Calculated properties

## amorphous Hf2Si2O5N2 network, one Ar atom, at one cell's bottleneck, in a ring of 1 Hf, 5 Si, 4 N and 2 O atoms, centred 2.06 Å from the nearest atom of the undisturbed glass, closest contact Ar to O 2.43 Å
transition-state theory on r2SCAN+rVV10 results
remark: not checked against measurements; a learned potential made the glass; uncertain by an order of magnitude or more; a real film may be far more permeable
base-10 logarithm of the gas permeability of that cell in mol/(m·s·Pa) at 25 °C in the dilute limit: -66.5
base-10 logarithm of the gas permeability of that cell in mol/(m·s·Pa) at 200 °C in the dilute limit: -47.3
base-10 logarithm of the gas permeability of that cell in mol/(m·s·Pa) at 400 °C in the dilute limit: -37.5
base-10 logarithm of the gas permeability of that cell in mol/(m·s·Pa) at 900 °C in the dilute limit: -27.7